Within r2SCAN+rVV10, a tungsten atom occupying a molybdenum lattice site (WMo) in rocksaline MgMoN2 (1 in 8) is found to have a substitution energy of -0.1 eV.